Relaxed structures from a DFT study of the reaction O-AlEt2* + O3 → O-AlEt(OOOEt)* (oxidant's insertion; following O-H* + AlEt3 → O-AlEt2* + C2H6; the grafted Al is bonded to one O and one OH of the surface) on hydroxylated α-Al2O3(0001), with 15.3 bridging OH per nm²

They can include metastable forms and reference structures, such as a clean host or a free molecule. Learned potentials proposed many of the starting structures, and made any amorphous part.

A slab (Al50C4H30O87), relaxed in r2SCAN+rVV10 with the first 35 atoms held:
171
Lattice="12.5758 0 0 -6.2879 10.891 0 0 0 25" pbc="T T F"
Al 0.001 0 6
Al 8.085 1.556 6
Al 3.594 3.112 6
Al -0.897 4.668 6
Al 7.187 6.224 6
Al 2.696 7.78 6
Al -1.796 9.335 6
O 11.002 0.59 6.137
O 1.299 1.069 6.137
O 3.871 1.453 6.137
O 6.511 2.146 6.137
O 9.383 2.625 6.137
O -0.621 3.009 6.137
O 2.019 3.702 6.137
O 4.892 4.181 6.137
O 7.464 4.565 6.137
O -2.472 5.258 6.137
O 0.401 5.737 6.137
O 2.972 6.121 6.137
O 5.612 6.814 6.137
O -4.091 7.293 6.137
O -1.519 7.677 6.137
O 1.121 8.369 6.137
O 3.994 8.848 6.137
O 6.565 9.233 6.137
O -3.37 9.925 6.137
O -0.498 10.404 6.137
O 2.074 10.788 6.137
Al 5.39 1.038 7.002
Al 0.899 2.594 7.002
Al 8.984 4.149 7.002
Al 4.492 5.705 7.002
Al 0.001 7.261 7.002
Al -4.49 8.817 7.002
Al 3.594 10.373 7.002
Al 2.695 0.516 7.283
Al 10.778 2.073 7.281
Al 6.291 3.629 7.28
Al 1.797 5.191 7.278
Al -2.695 6.745 7.28
Al 5.391 8.299 7.279
Al 0.898 9.854 7.283
O 4.271 0.069 8.288
O 6.784 0.558 8.281
O 9.596 0.933 8.281
O -0.218 1.625 8.288
O 2.294 2.119 8.286
O 5.105 2.488 8.28
O 7.871 3.173 8.282
O 10.388 3.662 8.281
O 0.611 4.043 8.284
O 3.376 4.73 8.278
O 5.894 5.224 8.276
O 8.703 5.596 8.276
O -1.112 6.289 8.278
O 1.4 6.782 8.279
O 4.214 7.158 8.268
O 6.972 7.843 8.278
O -3.095 8.341 8.274
O -0.287 8.715 8.277
O 2.48 9.405 8.276
O 4.992 9.896 8.276
O -4.778 10.272 8.279
Al 3.599 3.113 9.142
Al -0.903 4.671 9.142
Al 8.083 1.548 9.159
Al 7.197 6.221 9.151
Al 2.702 7.791 9.153
Al -1.799 9.331 9.162
Al 6.283 10.887 9.153
Al 5.383 1.032 9.621
Al 0.892 2.59 9.608
Al 8.979 4.137 9.614
Al 4.514 5.71 9.592
Al -0.003 7.278 9.614
Al -4.496 8.814 9.61
Al 3.583 10.372 9.618
O 3.004 6.363 10.417
O -1.536 7.895 10.446
O 8.354 0.122 10.469
O 11.182 0.474 10.474
O 1.1 0.964 10.474
O 3.845 1.691 10.471
O 6.688 2.035 10.468
O 9.202 2.515 10.476
O -0.595 3.226 10.514
O 2.173 3.614 10.489
O 4.698 4.076 10.46
O 7.463 4.78 10.463
O -2.283 5.129 10.452
O 0.22 5.615 10.466
O 5.809 6.693 10.455
O 8.3 7.181 10.457
O 1.312 8.265 10.454
O 3.808 8.745 10.462
O 6.556 9.448 10.458
O -3.195 9.812 10.465
O -0.698 10.297 10.479
Al 1.847 5.278 11.283
Al 2.678 0.513 11.374
Al 10.781 2.058 11.411
Al 6.289 3.625 11.393
Al -2.702 6.741 11.378
Al 5.387 8.274 11.385
Al 0.891 9.85 11.414
Al 8.061 1.569 11.736
Al 3.574 3.147 11.708
Al -0.924 4.673 11.708
Al 7.17 6.232 11.726
Al 6.241 10.859 11.727
Al 2.673 7.805 11.752
Al -1.832 9.36 11.75
O 4.231 7.299 12.543
O 4.022 0.023 12.614
O 6.916 0.458 12.595
O 9.605 1.1 12.581
O 2.348 2.091 12.616
O 5.088 2.658 12.568
O 7.653 3.094 12.63
O -2.022 3.548 12.615
O 3.145 4.668 12.594
O 6.033 5.105 12.602
O 8.712 5.758 12.567
O -1.322 6.202 12.555
O 1.603 6.641 12.566
H -0.62 6.87 12.571
O 6.772 7.756 12.613
O -2.941 8.214 12.616
H 7.537 8.354 12.638
O -0.287 8.917 12.554
O 2.266 9.325 12.631
O 5.119 9.743 12.601
O -4.771 10.452 12.552
H 4.793 0.615 12.654
O -0.436 1.482 12.662
H 0.425 1.919 12.675
H 8.392 3.726 12.66
H 3.87 5.318 12.658
H 3.018 9.939 12.668
O 0.584 4.375 12.864
H 1.05 3.524 12.95
H 6.401 4.838 13.448
H -0.074 8.603 13.439
H 7.18 0.144 13.462
H 9.753 1.341 13.496
H 2.7 1.813 13.468
H 5.275 2.871 13.482
H -1.673 3.311 13.477
H 8.9 6.025 13.469
H 4.416 7.51 13.465
H -2.589 7.952 13.478
H 5.431 9.445 13.46
H -4.544 10.54 13.476
Al 1.274 5.718 13.996
O 0.141 7.007 14.684
H 3.553 3.525 14.886
O -2.029 7.109 15.31
H 2.706 8.582 15.302
H 2.013 2.815 15.364
H 3.769 9.989 15.389
O -0.949 6.468 15.49
C 2.746 3.589 15.619
C 2.107 4.979 15.612
H 4.691 7.034 15.581
C 4.787 8.113 15.558
H 5.795 8.508 15.614
C 3.606 8.98 15.775
H 2.842 5.717 15.961
H 1.322 5.019 16.38
H 3.16 3.318 16.595
H 3.381 9.085 16.847

A slab (Al50C4H30O87), relaxed in r2SCAN+rVV10 with the first 35 atoms held:
171
Lattice="12.5758 0 0 -6.2879 10.891 0 0 0 25" pbc="T T F"
Al 0.001 0 6
Al 8.085 1.556 6
Al 3.594 3.112 6
Al -0.897 4.668 6
Al 7.187 6.224 6
Al 2.696 7.78 6
Al -1.796 9.335 6
O 11.002 0.59 6.137
O 1.299 1.069 6.137
O 3.871 1.453 6.137
O 6.511 2.146 6.137
O 9.383 2.625 6.137
O -0.621 3.009 6.137
O 2.019 3.702 6.137
O 4.892 4.181 6.137
O 7.464 4.565 6.137
O -2.472 5.258 6.137
O 0.401 5.737 6.137
O 2.972 6.121 6.137
O 5.612 6.814 6.137
O -4.091 7.293 6.137
O -1.519 7.677 6.137
O 1.121 8.369 6.137
O 3.994 8.848 6.137
O 6.565 9.233 6.137
O -3.37 9.925 6.137
O -0.498 10.404 6.137
O 2.074 10.788 6.137
Al 5.39 1.038 7.002
Al 0.899 2.594 7.002
Al 8.984 4.149 7.002
Al 4.492 5.705 7.002
Al 0.001 7.261 7.002
Al -4.49 8.817 7.002
Al 3.594 10.373 7.002
Al 2.696 0.518 7.283
Al 10.779 2.074 7.285
Al 6.291 3.629 7.282
Al 1.795 5.185 7.278
Al -2.694 6.743 7.281
Al 5.391 8.3 7.279
Al 0.898 9.856 7.281
O 4.277 0.068 8.282
O 6.79 0.561 8.279
O 9.599 0.932 8.278
O -0.215 1.624 8.285
O 2.295 2.118 8.285
O 5.107 2.492 8.281
O 7.867 3.179 8.285
O 10.38 3.67 8.279
O 0.615 4.045 8.286
O 3.378 4.725 8.277
O 5.888 5.225 8.285
O 8.695 5.6 8.279
O -1.118 6.289 8.277
O 1.397 6.777 8.267
O 4.207 7.152 8.27
O 6.97 7.846 8.28
O -3.092 8.342 8.276
O -0.284 8.713 8.274
O 2.483 9.398 8.277
O 4.993 9.893 8.282
O -4.773 10.272 8.278
Al 3.594 3.108 9.142
Al 7.189 6.227 9.149
Al 2.693 7.769 9.127
Al 0.004 0.005 9.158
Al 8.09 1.554 9.162
Al -0.905 4.667 9.152
Al -1.793 9.337 9.157
Al 5.398 1.034 9.617
Al 0.893 2.597 9.625
Al 8.973 4.149 9.619
Al 4.492 5.699 9.602
Al -0.01 7.268 9.603
Al -4.482 8.823 9.608
Al 3.593 10.37 9.615
O 2.971 6.305 10.441
O 1.315 8.249 10.434
O 8.363 0.119 10.459
O 11.186 0.475 10.473
O 1.114 0.969 10.477
O 3.868 1.674 10.459
O 6.691 2.039 10.475
O 9.194 2.52 10.469
O -0.625 3.235 10.477
O 2.198 3.601 10.505
O 4.691 4.08 10.488
O 7.449 4.798 10.474
O -2.296 5.147 10.466
O 0.194 5.639 10.455
O 5.784 6.715 10.466
O 8.306 7.188 10.457
O -1.521 7.904 10.456
O 3.82 8.711 10.46
O 6.574 9.468 10.453
O -3.18 9.815 10.467
O -0.674 10.294 10.467
Al 2.694 0.503 11.395
Al 10.772 2.071 11.407
Al 6.292 3.641 11.416
Al 1.733 5.216 11.376
Al -2.681 6.75 11.398
Al 5.417 8.327 11.356
Al 0.921 9.842 11.391
Al 12.547 0.018 11.744
Al 8.055 1.582 11.74
Al 3.603 3.096 11.695
Al -0.944 4.681 11.729
Al 7.203 6.258 11.717
Al 2.67 7.764 11.668
Al -1.795 9.352 11.734
H 4.789 6.41 12.527
O -0.245 8.855 12.549
O 6.946 0.426 12.607
O 9.597 1.102 12.571
O -0.44 1.531 12.642
O 2.47 1.99 12.627
O 5.128 2.668 12.577
O 7.646 3.116 12.624
O 10.51 3.554 12.609
O 0.586 4.261 12.622
O 5.979 5.195 12.567
O 8.717 5.775 12.568
O -1.317 6.214 12.618
O 1.725 6.609 12.645
O 6.755 7.772 12.587
O -2.937 8.231 12.601
O 2.31 9.286 12.574
O 5.108 9.745 12.566
H 3.063 9.899 12.61
O -4.772 10.431 12.571
O -2.21 10.874 12.622
H 4.839 0.588 12.66
H 0.304 2.151 12.712
H 8.398 3.728 12.678
H -0.56 6.823 12.663
O 4.195 7.194 12.684
H 7.484 8.412 12.655
O 3.148 4.523 12.793
H 2.874 1.661 13.437
H 2.557 4.042 13.402
H 5.314 9.423 13.448
H 7.281 0.161 13.468
H 9.775 1.3 13.49
H 5.278 2.912 13.492
H -1.714 3.306 13.468
H 0.642 4.692 13.488
H 6.027 5.079 13.523
H 8.874 5.973 13.491
H -2.6 7.964 13.459
H -0.023 8.984 13.472
H -4.614 10.635 13.493
Al 3.015 6.139 13.796
H 3.455 10.134 14.764
H 1.786 8.409 15.007
O 2.014 5.413 15.1
O 4.232 5.919 15.084
H 4.152 8.773 15.631
C 3.429 9.595 15.717
O 3.257 5.096 15.818
C 2.037 8.991 15.902
H 1.299 9.806 15.955
H 11.105 0.106 16.632
C 3.849 10.537 16.839
H 9.406 0.451 16.968
H 2.659 7.301 17.095
C 1.914 8.098 17.129
H 0.935 7.62 17.169
H 3.933 10.015 17.793
H 2.049 8.664 18.053

A slab (Al50C4H30O87, net moment 2 μB), relaxed in r2SCAN+rVV10 with the first 35 atoms held:
171
Lattice="12.5758 0 0 -6.2879 10.891 0 0 0 25" pbc="T T F"
Al 0.001 0 6
Al 8.085 1.556 6
Al 3.594 3.112 6
Al -0.897 4.668 6
Al 7.187 6.224 6
Al 2.696 7.78 6
Al -1.796 9.335 6
O 11.002 0.59 6.137
O 1.299 1.069 6.137
O 3.871 1.453 6.137
O 6.511 2.146 6.137
O 9.383 2.625 6.137
O -0.621 3.009 6.137
O 2.019 3.702 6.137
O 4.892 4.181 6.137
O 7.464 4.565 6.137
O -2.472 5.258 6.137
O 0.401 5.737 6.137
O 2.972 6.121 6.137
O 5.612 6.814 6.137
O -4.091 7.293 6.137
O -1.519 7.677 6.137
O 1.121 8.369 6.137
O 3.994 8.848 6.137
O 6.565 9.233 6.137
O -3.37 9.925 6.137
O -0.498 10.404 6.137
O 2.074 10.788 6.137
Al 5.39 1.038 7.002
Al 0.899 2.594 7.002
Al 8.984 4.149 7.002
Al 4.492 5.705 7.002
Al 0.001 7.261 7.002
Al -4.49 8.817 7.002
Al 3.594 10.373 7.002
Al 2.695 0.518 7.283
Al 10.779 2.073 7.281
Al 6.29 3.63 7.281
Al 1.798 5.189 7.28
Al -2.696 6.743 7.279
Al 5.39 8.299 7.282
Al 0.901 9.854 7.28
O 4.276 0.068 8.282
O 6.788 0.558 8.277
O 9.598 0.932 8.278
O -0.212 1.623 8.28
O 2.298 2.122 8.289
O 5.109 2.49 8.283
O 7.868 3.175 8.282
O 10.379 3.669 8.273
O 0.619 4.047 8.285
O 3.378 4.728 8.284
O 5.889 5.221 8.279
O 8.697 5.598 8.278
O -1.118 6.289 8.274
O 1.399 6.783 8.279
O 4.206 7.152 8.277
O 6.973 7.846 8.275
O -3.091 8.34 8.276
O -0.285 8.712 8.28
O 2.475 9.399 8.279
O 4.993 9.894 8.276
O -4.773 10.271 8.278
Al -0.908 4.665 9.137
Al 7.188 6.224 9.149
Al 0.001 -0.001 9.153
Al 8.088 1.55 9.154
Al 3.603 3.112 9.152
Al 2.698 7.782 9.161
Al -1.799 9.335 9.152
Al 5.393 1.032 9.614
Al 0.898 2.595 9.616
Al 8.972 4.145 9.614
Al 4.499 5.707 9.61
Al -0.009 7.276 9.601
Al -4.492 8.816 9.611
Al 3.592 10.367 9.615
O 0.192 5.641 10.445
O 5.81 6.706 10.443
O 8.361 0.116 10.463
O 11.19 0.478 10.463
O 1.119 0.97 10.471
O 3.866 1.675 10.463
O 6.696 2.028 10.467
O 9.196 2.516 10.466
O -0.628 3.232 10.45
O 2.212 3.611 10.506
O 4.695 4.077 10.494
O 7.456 4.784 10.468
O -2.295 5.141 10.463
O 2.97 6.32 10.456
O 8.304 7.184 10.461
O -1.525 7.896 10.461
O 1.305 8.235 10.48
O 3.801 8.734 10.454
O 6.569 9.462 10.457
O -3.183 9.81 10.466
O -0.679 10.293 10.466
Al 1.745 5.23 11.312
Al 2.699 0.503 11.393
Al 10.779 2.067 11.388
Al 6.302 3.619 11.398
Al -2.697 6.736 11.392
Al 5.395 8.309 11.378
Al 0.912 9.84 11.393
Al 12.559 0.022 11.73
Al 8.065 1.568 11.73
Al 3.582 3.093 11.726
Al -0.93 4.674 11.703
Al 7.161 6.247 11.716
Al -1.808 9.344 11.722
Al 2.678 7.762 11.761
O 0.64 4.204 12.525
O 4.266 7.357 12.506
O 6.942 0.43 12.612
O 9.609 1.101 12.565
O -0.418 1.549 12.622
O 2.455 1.995 12.617
H 0.333 2.166 12.631
O 5.13 2.633 12.562
O 7.656 3.094 12.626
O -2.04 3.555 12.606
O 5.994 5.126 12.579
O 8.697 5.763 12.567
O -1.306 6.195 12.615
H -0.565 6.825 12.634
O 6.772 7.768 12.614
O -2.936 8.215 12.609
H 7.528 8.377 12.65
O -0.267 8.858 12.565
O 2.275 9.304 12.623
O 5.134 9.796 12.589
O -4.762 10.434 12.566
O -2.212 10.866 12.625
H 4.833 0.585 12.651
H 8.4 3.718 12.669
H 4.215 5.081 12.668
O 1.7 6.559 12.693
H 3.048 9.893 12.654
O 3.344 4.616 12.802
H -1.677 3.273 13.449
H 4.517 7.283 13.434
H 5.431 9.482 13.446
H 7.316 0.151 13.451
H 9.785 1.314 13.481
H 2.821 1.713 13.458
H 5.327 2.829 13.479
H 0.63 4.424 13.466
H 6.208 4.954 13.502
H 8.842 6.009 13.48
H -2.566 7.951 13.455
H -0.122 9.119 13.475
H -4.595 10.649 13.483
Al 2.431 5.676 14.019
H 1.418 8.428 14.699
H 1.259 2.638 14.826
O 3.805 6.471 14.909
H -0.771 7.161 14.896
H 0.25 4.897 15.267
C 1.333 4.75 15.387
O 5.336 4.883 15.539
C 1.618 3.262 15.649
C 0.929 8.232 15.647
C -0.496 7.825 15.721
H -1.175 8.693 15.67
H 2.69 3.069 15.757
O 4.302 5.488 15.921
H 1.563 5.322 16.295
H 1.499 8.412 16.549
H 1.136 2.901 16.563
H -0.725 7.316 16.659

A slab (Al50C4H30O87), relaxed in r2SCAN+rVV10 with the first 35 atoms held:
171
Lattice="12.5758 0 0 -6.2879 10.891 0 0 0 25" pbc="T T F"
Al 0.001 0 6
Al 8.085 1.556 6
Al 3.594 3.112 6
Al -0.897 4.668 6
Al 7.187 6.224 6
Al 2.696 7.78 6
Al -1.796 9.335 6
O 11.002 0.59 6.137
O 1.299 1.069 6.137
O 3.871 1.453 6.137
O 6.511 2.146 6.137
O 9.383 2.625 6.137
O -0.621 3.009 6.137
O 2.019 3.702 6.137
O 4.892 4.181 6.137
O 7.464 4.565 6.137
O -2.472 5.258 6.137
O 0.401 5.737 6.137
O 2.972 6.121 6.137
O 5.612 6.814 6.137
O -4.091 7.293 6.137
O -1.519 7.677 6.137
O 1.121 8.369 6.137
O 3.994 8.848 6.137
O 6.565 9.233 6.137
O -3.37 9.925 6.137
O -0.498 10.404 6.137
O 2.074 10.788 6.137
Al 5.39 1.038 7.002
Al 0.899 2.594 7.002
Al 8.984 4.149 7.002
Al 4.492 5.705 7.002
Al 0.001 7.261 7.002
Al -4.49 8.817 7.002
Al 3.594 10.373 7.002
Al 2.695 0.518 7.283
Al 10.779 2.073 7.28
Al 6.29 3.63 7.28
Al 1.798 5.189 7.28
Al -2.696 6.743 7.278
Al 5.39 8.299 7.282
Al 0.901 9.854 7.281
O 4.275 0.067 8.283
O 6.788 0.558 8.278
O 9.598 0.932 8.277
O -0.212 1.622 8.28
O 2.298 2.122 8.289
O 5.108 2.489 8.283
O 7.868 3.175 8.282
O 10.379 3.669 8.273
O 0.619 4.047 8.285
O 3.378 4.728 8.282
O 5.89 5.221 8.279
O 8.697 5.599 8.278
O -1.119 6.29 8.273
O 1.399 6.784 8.279
O 4.206 7.152 8.277
O 6.973 7.847 8.276
O -3.092 8.34 8.276
O -0.285 8.713 8.28
O 2.476 9.399 8.279
O 4.994 9.894 8.276
O -4.772 10.271 8.279
Al -0.908 4.666 9.137
Al 7.187 6.225 9.148
Al 0.002 0 9.153
Al 8.088 1.549 9.153
Al 3.603 3.112 9.151
Al 2.699 7.782 9.163
Al -1.799 9.335 9.154
Al 5.392 1.03 9.614
Al 0.898 2.595 9.616
Al 8.972 4.145 9.612
Al 4.498 5.707 9.61
Al -0.009 7.275 9.601
Al -4.492 8.816 9.612
Al 3.593 10.367 9.615
O 0.191 5.642 10.444
O 5.81 6.707 10.444
O 8.361 0.116 10.462
O 11.191 0.478 10.462
O 1.119 0.97 10.472
O 3.865 1.673 10.464
O 6.696 2.028 10.467
O 9.196 2.516 10.465
O -0.629 3.232 10.45
O 2.212 3.611 10.505
O 4.695 4.074 10.488
O 7.456 4.784 10.467
O -2.295 5.141 10.462
O 2.971 6.32 10.456
O 8.303 7.185 10.461
O -1.524 7.897 10.461
O 1.306 8.235 10.479
O 3.801 8.735 10.455
O 6.569 9.462 10.46
O -3.183 9.809 10.469
O -0.679 10.292 10.469
Al 1.743 5.231 11.315
Al 2.699 0.503 11.396
Al 10.779 2.067 11.386
Al 6.3 3.617 11.393
Al -2.695 6.736 11.388
Al 5.392 8.309 11.379
Al 0.913 9.838 11.391
Al 12.559 0.022 11.73
Al 8.064 1.567 11.728
Al 3.583 3.092 11.725
Al -0.93 4.675 11.704
Al 7.162 6.247 11.716
Al -1.807 9.345 11.726
Al 2.674 7.762 11.765
O 0.638 4.203 12.525
O 4.265 7.357 12.507
O 6.942 0.431 12.612
O 9.608 1.101 12.563
O -0.419 1.549 12.622
O 2.455 1.995 12.619
H 0.33 2.169 12.636
O 5.132 2.634 12.563
O 7.661 3.097 12.623
O -2.042 3.553 12.607
H 8.41 3.716 12.642
O 5.988 5.124 12.564
O 8.7 5.762 12.56
O -1.313 6.193 12.62
O 6.774 7.766 12.621
O -2.937 8.214 12.61
O -0.265 8.852 12.566
O 2.269 9.304 12.628
O 5.133 9.796 12.59
O -4.763 10.435 12.57
O -2.212 10.866 12.627
H 4.832 0.586 12.655
H 4.216 5.087 12.651
O 1.703 6.553 12.691
H -0.568 6.817 12.656
H 7.53 8.376 12.651
H 3.043 9.892 12.658
O 3.352 4.615 12.798
H 7.33 0.147 13.443
H -1.668 3.271 13.446
H 4.481 7.327 13.446
H -2.557 7.937 13.446
H 5.429 9.489 13.449
H 9.79 1.316 13.477
H 2.82 1.721 13.463
H 5.31 2.845 13.481
H 0.635 4.447 13.46
H 6.137 4.926 13.494
H 8.863 6.001 13.472
H -0.082 9.089 13.474
H -4.601 10.667 13.484
Al 2.456 5.674 14.018
H 1.238 2.681 14.846
H 7.862 4.515 14.842
O 3.765 6.542 14.915
H 6.511 6.686 15.104
H 0.215 4.965 15.209
C 1.292 4.804 15.368
O 5.412 4.972 15.499
C 1.547 3.32 15.678
C 7.748 5.034 15.797
C 6.485 5.868 15.833
H 2.61 3.134 15.857
O 4.171 5.582 15.911
H 8.618 5.678 15.946
H 1.508 5.391 16.27
H 1.007 2.979 16.566
H 7.739 4.283 16.587
H 6.296 6.273 16.829

A slab (Al50C4H30O87), relaxed in r2SCAN+rVV10 with the first 35 atoms held:
171
Lattice="12.5758 0 0 -6.2879 10.891 0 0 0 25" pbc="T T F"
Al 0.001 0 6
Al 8.085 1.556 6
Al 3.594 3.112 6
Al -0.897 4.668 6
Al 7.187 6.224 6
Al 2.696 7.78 6
Al -1.796 9.335 6
O 11.002 0.59 6.137
O 1.299 1.069 6.137
O 3.871 1.453 6.137
O 6.511 2.146 6.137
O 9.383 2.625 6.137
O -0.621 3.009 6.137
O 2.019 3.702 6.137
O 4.892 4.181 6.137
O 7.464 4.565 6.137
O -2.472 5.258 6.137
O 0.401 5.737 6.137
O 2.972 6.121 6.137
O 5.612 6.814 6.137
O -4.091 7.293 6.137
O -1.519 7.677 6.137
O 1.121 8.369 6.137
O 3.994 8.848 6.137
O 6.565 9.233 6.137
O -3.37 9.925 6.137
O -0.498 10.404 6.137
O 2.074 10.788 6.137
Al 5.39 1.038 7.002
Al 0.899 2.594 7.002
Al 8.984 4.149 7.002
Al 4.492 5.705 7.002
Al 0.001 7.261 7.002
Al -4.49 8.817 7.002
Al 3.594 10.373 7.002
Al 2.696 0.517 7.283
Al 10.778 2.073 7.281
Al 6.291 3.629 7.28
Al 1.797 5.191 7.278
Al -2.695 6.744 7.279
Al 5.391 8.299 7.279
Al 0.898 9.854 7.283
O 4.272 0.069 8.29
O 6.785 0.558 8.282
O 9.597 0.932 8.282
O -0.217 1.624 8.286
O 2.295 2.119 8.287
O 5.105 2.488 8.283
O 7.871 3.172 8.283
O 10.387 3.662 8.278
O 0.613 4.043 8.282
O 3.376 4.729 8.279
O 5.893 5.223 8.277
O 8.701 5.596 8.275
O -1.114 6.291 8.274
O 1.4 6.784 8.277
O 4.213 7.157 8.27
O 6.972 7.843 8.278
O -3.095 8.341 8.275
O -0.286 8.716 8.279
O 2.48 9.404 8.277
O 4.992 9.896 8.276
O -4.777 10.272 8.279
Al 3.599 3.113 9.146
Al -0.904 4.673 9.137
Al 6.285 10.887 9.15
Al 8.083 1.548 9.16
Al 7.196 6.22 9.152
Al 2.701 7.789 9.154
Al -1.799 9.332 9.164
Al 5.385 1.032 9.623
Al 0.894 2.591 9.608
Al 8.978 4.137 9.613
Al 4.51 5.709 9.595
Al -0.005 7.28 9.612
Al -4.493 8.813 9.609
Al 3.584 10.372 9.617
O -2.285 5.13 10.445
O 0.216 5.623 10.449
O 2.997 6.357 10.424
O -1.535 7.899 10.446
O 8.356 0.12 10.471
O 11.184 0.473 10.473
O 1.103 0.965 10.475
O 3.847 1.691 10.476
O 6.691 2.035 10.47
O 9.203 2.514 10.476
O -0.599 3.224 10.502
O 2.18 3.612 10.491
O 4.697 4.079 10.469
O 7.463 4.78 10.464
O 5.81 6.692 10.455
O 8.3 7.181 10.46
O 1.312 8.262 10.46
O 3.809 8.744 10.462
O 6.558 9.448 10.457
O -3.194 9.811 10.468
O -0.696 10.296 10.484
Al 1.826 5.27 11.294
Al 2.682 0.511 11.374
Al 10.784 2.06 11.409
Al 6.292 3.624 11.394
Al -2.698 6.741 11.377
Al 5.391 8.275 11.376
Al 0.895 9.85 11.417
Al 8.066 1.57 11.737
Al 3.575 3.148 11.715
Al -0.923 4.676 11.696
Al 7.173 6.231 11.729
Al 2.668 7.791 11.749
Al 6.244 10.862 11.721
Al -1.828 9.356 11.754
O -1.325 6.198 12.543
O 4.241 7.298 12.528
O 4.025 0.021 12.616
O 6.922 0.457 12.596
O 9.611 1.099 12.577
O 2.352 2.091 12.628
O 5.092 2.657 12.571
O 7.657 3.095 12.63
O -2.012 3.548 12.611
O 3.156 4.672 12.625
O 6.035 5.105 12.606
O 8.715 5.756 12.565
O 1.613 6.631 12.59
H -0.599 6.836 12.6
O 6.772 7.756 12.618
O -2.939 8.212 12.621
H 7.543 8.347 12.641
O -0.282 8.919 12.563
O 2.276 9.318 12.636
O 5.127 9.743 12.608
O -4.769 10.453 12.551
H 4.795 0.613 12.656
O -0.435 1.478 12.663
H 0.43 1.905 12.7
H 8.395 3.727 12.658
H 3.895 5.309 12.655
H 3.027 9.935 12.66
O 0.625 4.377 12.754
H 1.033 3.5 12.861
H 4.413 7.52 13.442
H -0.056 8.583 13.435
H 5.497 9.463 13.448
H 7.181 0.15 13.466
H 9.77 1.321 13.494
H 2.703 1.801 13.476
H 5.281 2.875 13.483
H -1.676 3.323 13.481
H 6.404 4.836 13.451
H 8.922 5.999 13.47
H -2.588 7.933 13.478
H -4.54 10.532 13.475
Al 1.387 5.627 14.013
O 0.145 6.815 14.719
H 2.645 8.094 14.719
H 3.722 3.489 14.851
H 3.839 6.739 15.178
H 1.217 3.497 15.29
O -2.035 6.888 15.302
O -0.974 6.198 15.414
C 2.98 7.351 15.435
C 1.845 4.381 15.494
C 3.273 3.904 15.757
H 3.924 4.721 16.079
H 1.426 4.801 16.416
H 3.325 3.135 16.535
C 2.557 7.44 16.851
H 1.489 7.651 16.927
H 2.775 6.524 17.401
H 3.082 8.257 17.365
